Within r2SCAN + harmonic transition-state theory, O migration by the interstitial mechanism in Nb4N3 (I4/mmm) (at rest O takes a site of N and pushes that atom out, in the fastest direction, within the (001) plane) (remark: not checked against measurements; the lowest interstitial has a host atom off its site, which may take a high barrier to reach; in the undisturbed crystal it would dissolve less, bind to vacancies more strongly and perhaps move faster; one saddle of the network is mostly a move of host atoms, with an assumed prefactor; a lower path may have been missed; reaching this path from the most stable site may cost more) is found to have a common logarithm of the diffusion constant in m² s⁻¹ at 100 °C of -51.6, a common logarithm of the diffusion constant in m² s⁻¹ at 400 °C of -31.5, a common logarithm of the diffusion constant in m² s⁻¹ at 800 °C of -22.2, an effective activation energy of diffusivity, −k_B d(ln D)/d(1/T), at 400 °C of 3.34 eV and a log10 of the diffusion pre-exponential factor D_0 (m²/s) at 400 °C of -6.5.
Within r2SCAN + harmonic transition-state theory, nitrogen interstitial migration in Ta2AlC (P6_3/mmc) (along [001], the slowest diffusion direction) (remark: not checked against measurements; one saddle of the network is mostly a move of host atoms, with an assumed prefactor) is found to have a common logarithm of the diffusion constant in m² s⁻¹ at 100 °C of -93.0, a common logarithm of the diffusion constant in m² s⁻¹ at 400 °C of -53.8, a common logarithm of the diffusion constant in m² s⁻¹ at 800 °C of -35.7, an effective activation energy of diffusivity, −k_B d(ln D)/d(1/T), at 400 °C of 6.51 eV and a log10 of the diffusion pre-exponential factor D_0 (m²/s) at 400 °C of -5.1.
N migration by the interstitial mechanism in WC (P-6m2) (at rest N takes a site of C and pushes that atom out, in the slowest direction, nearly isotropic) was studied in RPBE + harmonic transition-state theory on rescaled r2SCAN geometries and vibrations (remark: not checked against measurements; a lower path may have been missed; most of the impurity would be trapped at vacancies, so a measured diffusivity would be lower), where its common logarithm of the diffusion constant in m² s⁻¹ at 100 °C equals -38.1, its common logarithm of the diffusion constant in m² s⁻¹ at 400 °C equals -23.7, its common logarithm of the diffusion constant in m² s⁻¹ at 800 °C equals -16.9, its effective activation energy of diffusivity, −k_B d(ln D)/d(1/T), at 400 °C equals 2.41 eV and its log10 of the diffusion pre-exponential factor D_0 (m²/s) at 400 °C equals -5.6.
one carbon atom introduced into the amorphous Ta50C25N25 structure (ensemble average over cells, tunneling effects ignored) was studied in PBEsol + harmonic transition-state theory on rescaled r2SCAN geometries and vibrations (remark: not checked against measurements; a most stable site has a host atom moved to another place, and a lower one may have been missed; one hop may have a higher saddle; exchange with the host's own atoms wasn't searched, and may be easier; for H in metallic glasses such barriers are mostly above the measured ones; a learned potential made the glass; may be off by several orders of magnitude), where its log10 diff. coeff. (m²/s) at 25 °C equals -59.1, its log10 diff. coeff. (m²/s) at 100 °C equals -48.6 and its log10 diff. coeff. (m²/s) at 400 °C equals -29.9.
Nitrogen interstitial migration in VSi2 (P6_222) (along [001], the slowest diffusion direction) was studied in PBEsol + harmonic transition-state theory on rescaled r2SCAN geometries and vibrations (remark: not checked against measurements), where its common logarithm of the diffusion constant in m² s⁻¹ at 100 °C equals -18.2, its common logarithm of the diffusion constant in m² s⁻¹ at 400 °C equals -12.7, its common logarithm of the diffusion constant in m² s⁻¹ at 800 °C equals -10.1, its effective activation energy of diffusivity, −k_B d(ln D)/d(1/T), at 400 °C equals 0.92 eV and its log10 of the diffusion pre-exponential factor D_0 (m²/s) at 400 °C equals -5.8.
Within r2SCAN + harmonic transition-state theory, one boron atom introduced into the amorphous Ru50Ta50 structure (ensemble average over cells, tunneling effects ignored) (remark: not checked against measurements; one hop may have a higher saddle; an unconverged hop may be higher; a learned potential made the glass; may be off by several orders of magnitude) is found to have a log10 diff. coeff. (m²/s) at 25 °C of -40.5, a log10 diff. coeff. (m²/s) at 100 °C of -33.7 and a log10 diff. coeff. (m²/s) at 400 °C of -21.6.
Boron interstitial migration in Nb (Im-3m) was studied in RPBE + harmonic transition-state theory on rescaled r2SCAN geometries and vibrations (remark: the same calculation in r2SCAN missed its lab check on diffusivities), where its common logarithm of the diffusion constant in m² s⁻¹ at 100 °C equals -18.2, its common logarithm of the diffusion constant in m² s⁻¹ at 400 °C equals -13.0, its common logarithm of the diffusion constant in m² s⁻¹ at 800 °C equals -10.6, its effective activation energy of diffusivity, −k_B d(ln D)/d(1/T), at 400 °C equals 0.86 eV and its log10 of the diffusion pre-exponential factor D_0 (m²/s) at 400 °C equals -6.6.
Within PBEsol + harmonic transition-state theory on rescaled r2SCAN geometries and vibrations, fluorine interstitial migration in TiC (Fm-3m) (resting state: F_C + kicked-out C) (remark: not checked against measurements; one saddle of the network is mostly a move of host atoms, with an assumed prefactor; a lower path may have been missed; most of the impurity would be trapped at vacancies, so a measured diffusivity would be lower) is found to have a common logarithm of the diffusion constant in m² s⁻¹ at 100 °C of -64.8, a common logarithm of the diffusion constant in m² s⁻¹ at 400 °C of -38.6, a common logarithm of the diffusion constant in m² s⁻¹ at 800 °C of -26.4, an effective activation energy of diffusivity, −k_B d(ln D)/d(1/T), at 400 °C of 4.36 eV and a log10 of the diffusion pre-exponential factor D_0 (m²/s) at 400 °C of -5.9.
Within PBEsol + harmonic transition-state theory on rescaled r2SCAN geometries and vibrations, Br migration by the interstitial mechanism in TaN (P-62m) (at rest Br takes a site of N and pushes that atom out, in the slowest direction, within the (001) plane) (remark: not checked against measurements; the small cell strains the interstitial, raising its energy; the small cell strains the saddle, raising its energy; one saddle of the network is mostly a move of host atoms, with an assumed prefactor; a lower path may have been missed; most of the impurity would be trapped at vacancies, so a measured diffusivity would be lower) is found to have a common logarithm of the diffusion constant in m² s⁻¹ at 100 °C of -69.6, a common logarithm of the diffusion constant in m² s⁻¹ at 400 °C of -41.1, a common logarithm of the diffusion constant in m² s⁻¹ at 800 °C of -28.0, an effective activation energy of diffusivity, −k_B d(ln D)/d(1/T), at 400 °C of 4.73 eV and a log10 of the diffusion pre-exponential factor D_0 (m²/s) at 400 °C of -5.8.
Iodine interstitial migration in IrO2 (P4_2/mnm) (along the slowest direction, in the (001) plane) was studied in PBEsol + harmonic transition-state theory on rescaled r2SCAN geometries and vibrations (remark: not checked against measurements; the small cell strains the interstitial, raising its energy; in at least one functional the barrier is too small to resolve; most of the impurity would be trapped at vacancies, so a measured diffusivity would be lower; reaching this path from the most stable site may cost more), where its common logarithm of the diffusion constant in m² s⁻¹ at 100 °C equals -22.7, its common logarithm of the diffusion constant in m² s⁻¹ at 400 °C equals -15.5, its common logarithm of the diffusion constant in m² s⁻¹ at 800 °C equals -12.1, its effective activation energy of diffusivity, −k_B d(ln D)/d(1/T), at 400 °C equals 1.20 eV and its log10 of the diffusion pre-exponential factor D_0 (m²/s) at 400 °C equals -6.5.
Boron interstitial migration in ZrSi2 (Cmcm) (in its stable configuration B displaces Si and occupies its site, along [100], where diffusion is fastest) was studied in RPBE + harmonic transition-state theory on rescaled r2SCAN geometries and vibrations (remark: not checked against measurements; one saddle of the network is mostly a move of host atoms, with an assumed prefactor; an unconverged hop may be higher; most of the impurity would be trapped at vacancies, so a measured diffusivity would be lower), where its common logarithm of the diffusion constant in m² s⁻¹ at 100 °C equals -19.5, its common logarithm of the diffusion constant in m² s⁻¹ at 400 °C equals -13.5, its common logarithm of the diffusion constant in m² s⁻¹ at 800 °C equals -10.4, its effective activation energy of diffusivity, −k_B d(ln D)/d(1/T), at 400 °C equals 1.09 eV and its log10 of the diffusion pre-exponential factor D_0 (m²/s) at 400 °C equals -5.3.
Within r2SCAN+rVV10 + harmonic transition-state theory on rescaled r2SCAN geometries and vibrations, sulfur interstitial migration in Ni2Al3 (P-3m1) (S replacing Ni at rest, the Ni atom expelled, D along [001] (slowest direction)) (remark: not checked against measurements; the lowest interstitial has a host atom off its site, which may take a high barrier to reach; in the undisturbed crystal it would dissolve less, bind to vacancies more strongly and perhaps move faster; one saddle of the network is mostly a move of host atoms, with an assumed prefactor; reaching this path from the most stable site may cost more) is found to have a common logarithm of the diffusion constant in m² s⁻¹ at 100 °C of -45.4, a common logarithm of the diffusion constant in m² s⁻¹ at 400 °C of -27.9, a common logarithm of the diffusion constant in m² s⁻¹ at 800 °C of -19.8, an effective activation energy of diffusivity, −k_B d(ln D)/d(1/T), at 400 °C of 2.91 eV and a log10 of the diffusion pre-exponential factor D_0 (m²/s) at 400 °C of -6.1.
Carbon interstitial migration in Hf (P6_3/mmc) (along the fastest diffusion direction, nearly isotropic) was studied in PBEsol + harmonic transition-state theory on rescaled r2SCAN geometries and vibrations (remark: the same calculation in r2SCAN missed its lab check on diffusivities), where its common logarithm of the diffusion constant in m² s⁻¹ at 100 °C equals -41.8, its common logarithm of the diffusion constant in m² s⁻¹ at 400 °C equals -25.7, its common logarithm of the diffusion constant in m² s⁻¹ at 800 °C equals -18.2, its effective activation energy of diffusivity, −k_B d(ln D)/d(1/T), at 400 °C equals 2.68 eV and its log10 of the diffusion pre-exponential factor D_0 (m²/s) at 400 °C equals -5.6.
Helium interstitial migration in Mo3Al (Pm-3n) was studied in r2SCAN+rVV10 + harmonic transition-state theory on rescaled r2SCAN geometries and vibrations (remark: not checked against measurements; most of the impurity would be trapped at vacancies, so a measured diffusivity would be lower), where its common logarithm of the diffusion constant in m² s⁻¹ at 100 °C equals -9.6, its common logarithm of the diffusion constant in m² s⁻¹ at 400 °C equals -8.3, its common logarithm of the diffusion constant in m² s⁻¹ at 800 °C equals -7.7, its effective activation energy of diffusivity, −k_B d(ln D)/d(1/T), at 400 °C equals 0.21 eV and its log10 of the diffusion pre-exponential factor D_0 (m²/s) at 400 °C equals -6.7.
Hydrogen interstitial migration in NbB2 (P6/mmm) (along [001], the slowest diffusion direction, tunneling neglected) was studied in PBEsol + harmonic transition-state theory on rescaled r2SCAN geometries and vibrations (remark: not checked against measurements; the real crystal is probably full of vacancies, unlike this ideal one; most of the impurity would be trapped at vacancies, so a measured diffusivity would be lower), where its common logarithm of the diffusion constant in m² s⁻¹ at 100 °C equals -22.7, its common logarithm of the diffusion constant in m² s⁻¹ at 400 °C equals -15.1, its common logarithm of the diffusion constant in m² s⁻¹ at 800 °C equals -11.7, its effective activation energy of diffusivity, −k_B d(ln D)/d(1/T), at 400 °C equals 1.25 eV and its log10 of the diffusion pre-exponential factor D_0 (m²/s) at 400 °C equals -5.8.
Within PBEsol + harmonic transition-state theory on rescaled r2SCAN geometries and vibrations, Br migration by the interstitial mechanism in TiAlN2 (I41/amd) (at rest Br takes a site of N and pushes that atom out, in the slowest direction, along [001]) (remark: not checked against measurements; the small cell strains the interstitial, raising its energy; the small cell strains the saddle, raising its energy; one saddle of the network is mostly a move of host atoms, with an assumed prefactor; a lower path may have been missed; most of the impurity would be trapped at vacancies, so a measured diffusivity would be lower) is found to have a common logarithm of the diffusion constant in m² s⁻¹ at 100 °C of -67.6, a common logarithm of the diffusion constant in m² s⁻¹ at 400 °C of -40.4, a common logarithm of the diffusion constant in m² s⁻¹ at 800 °C of -27.8, an effective activation energy of diffusivity, −k_B d(ln D)/d(1/T), at 400 °C of 4.51 eV and a log10 of the diffusion pre-exponential factor D_0 (m²/s) at 400 °C of -6.7.
Within r2SCAN + harmonic transition-state theory, fluorine interstitial migration in Ti2AlC (P6_3/mmc) (along [001], the slowest diffusion direction) (remark: not checked against measurements; one saddle of the network is mostly a move of host atoms, with an assumed prefactor) is found to have a common logarithm of the diffusion constant in m² s⁻¹ at 100 °C of -75.8, a common logarithm of the diffusion constant in m² s⁻¹ at 400 °C of -44.4, a common logarithm of the diffusion constant in m² s⁻¹ at 800 °C of -29.9, an effective activation energy of diffusivity, −k_B d(ln D)/d(1/T), at 400 °C of 5.21 eV and a log10 of the diffusion pre-exponential factor D_0 (m²/s) at 400 °C of -5.4.
Within r2SCAN + harmonic transition-state theory, an extra O atom in amorphous Ta39Al14N47 (mean over cells, no tunneling) (remark: not checked against measurements; a most stable site has a host atom moved to another place, and a lower one may have been missed; a lower path may have been missed; an unconverged hop may be higher; the glass itself settled at a site, which makes this unsure; for H in metallic glasses such barriers are mostly above the measured ones; a learned potential made the glass; may be off by several orders of magnitude) is found to have a log10 diff. coeff. (m²/s) at 25 °C of -51.3, a log10 diff. coeff. (m²/s) at 100 °C of -42.3 and a log10 diff. coeff. (m²/s) at 400 °C of -26.3.
Within PBEsol + harmonic transition-state theory on rescaled r2SCAN geometries and vibrations, sulfur interstitial migration in Ta2N (P-31m) (S replacing N at rest, the N atom expelled, D along [001] (slowest direction)) (remark: not checked against measurements; the lowest interstitial has a host atom off its site, which may take a high barrier to reach; in the undisturbed crystal it would dissolve less, bind to vacancies more strongly and perhaps move faster; one saddle of the network is mostly a move of host atoms, with an assumed prefactor; most of the impurity would be trapped at vacancies, so a measured diffusivity would be lower; reaching this path from the most stable site may cost more) is found to have a common logarithm of the diffusion constant in m² s⁻¹ at 100 °C of -49.7, a common logarithm of the diffusion constant in m² s⁻¹ at 400 °C of -30.3, a common logarithm of the diffusion constant in m² s⁻¹ at 800 °C of -21.4, an effective activation energy of diffusivity, −k_B d(ln D)/d(1/T), at 400 °C of 3.21 eV and a log10 of the diffusion pre-exponential factor D_0 (m²/s) at 400 °C of -6.3.
Helium interstitial migration in Ni3Si (Pm-3m) was studied in RPBE + harmonic transition-state theory on rescaled r2SCAN geometries and vibrations (remark: not checked against measurements; most of the impurity would be trapped at vacancies, so a measured diffusivity would be lower), where its common logarithm of the diffusion constant in m² s⁻¹ at 100 °C equals -9.6, its common logarithm of the diffusion constant in m² s⁻¹ at 400 °C equals -8.0, its common logarithm of the diffusion constant in m² s⁻¹ at 800 °C equals -7.3, its effective activation energy of diffusivity, −k_B d(ln D)/d(1/T), at 400 °C equals 0.26 eV and its log10 of the diffusion pre-exponential factor D_0 (m²/s) at 400 °C equals -6.1.
Within RPBE + harmonic transition-state theory on rescaled r2SCAN geometries and vibrations, one argon atom introduced into the amorphous Ti35Si22N43 structure (ensemble average over cells, tunneling effects ignored) (remark: not checked against measurements; a most stable site has a host atom moved to another place, and a lower one may have been missed; mostly host atoms move at a saddle, so the prefactor is poor; leaves out a cell with no converged saddle; for H in metallic glasses such barriers are mostly above the measured ones; a learned potential made the glass; may be off by several orders of magnitude) is found to have a log10 diff. coeff. (m²/s) at 25 °C of -77.6, a log10 diff. coeff. (m²/s) at 100 °C of -63.5 and a log10 diff. coeff. (m²/s) at 400 °C of -38.4.
Within r2SCAN + harmonic transition-state theory, P migration by the interstitial mechanism in WSi2 (I4/mmm) (on the way P takes a site of Si and pushes that atom out, in the slowest direction, within the (001) plane) (remark: not checked against measurements; most of the impurity would be trapped at vacancies, so a measured diffusivity would be lower; reaching this path from the most stable site may cost more) is found to have a common logarithm of the diffusion constant in m² s⁻¹ at 100 °C of -26.8, a common logarithm of the diffusion constant in m² s⁻¹ at 400 °C of -17.7, a common logarithm of the diffusion constant in m² s⁻¹ at 800 °C of -13.5, an effective activation energy of diffusivity, −k_B d(ln D)/d(1/T), at 400 °C of 1.51 eV and a log10 of the diffusion pre-exponential factor D_0 (m²/s) at 400 °C of -6.4.
one boron atom introduced into the amorphous Ti42Si8N50 structure (ensemble average over cells, tunneling effects ignored) was studied in r2SCAN + harmonic transition-state theory (remark: not checked against measurements; a most stable site has a host atom moved to another place, and a lower one may have been missed; mostly host atoms move at a saddle, so the prefactor is poor; the glass itself settled at a site, which makes this unsure; a cell of the glass isn't fully settled; the settled glass's own saddles weren't calculated, which makes the barrier unsure; an unconverged hop may be higher; for H in metallic glasses such barriers are mostly above the measured ones; a learned potential made the glass; may be off by several orders of magnitude), where its log10 diff. coeff. (m²/s) at 25 °C equals -60.0, its log10 diff. coeff. (m²/s) at 100 °C equals -49.3 and its log10 diff. coeff. (m²/s) at 400 °C equals -30.3.
Within r2SCAN+rVV10 + harmonic transition-state theory on rescaled r2SCAN geometries and vibrations, H migration by the interstitial mechanism in NbSi2 (P6222) (no tunneling, in the slowest direction, within the (001) plane) (remark: not checked against measurements) is found to have a common logarithm of the diffusion constant in m² s⁻¹ at 100 °C of -13.1, a common logarithm of the diffusion constant in m² s⁻¹ at 400 °C of -10.1, a common logarithm of the diffusion constant in m² s⁻¹ at 800 °C of -8.7, an effective activation energy of diffusivity, −k_B d(ln D)/d(1/T), at 400 °C of 0.49 eV and a log10 of the diffusion pre-exponential factor D_0 (m²/s) at 400 °C of -6.4.